ordered AlP0.5As0.5 [Cm]; MACE-MPA-0 (machine-learned potential); energy difference ΔE with respect to the Cc phase 0.01 meV atom⁻¹